Simulation summary

formula & system & method & remark & distance from the Sc antisite atom to the nearest N atom [angstrom] & distance from the Sc antisite atom to the nearest Al atom [angstrom] & Hirshfeld atomic magnetic moment of the Sc antisite atom [Bohr magnetons] & Voronoi volume at the Sc antisite site [Å³] \\
\hline
Sc substituting for Al at the metastable form of the coincidence interface of Al3Sc(111) with N-terminated wurtzite AlN(000-1) & most stable site, one antisite atom per 1.16 nm², matched at 4:13 surface cells, rotated by 13.9°, AlN strained by 3.2% and 3.2% & r2SCAN & an idealized interface, with no sites tried inside the AlN; the clean interface may be only metastable & 2.09 & 2.73 & 0.00 & 19.2 \\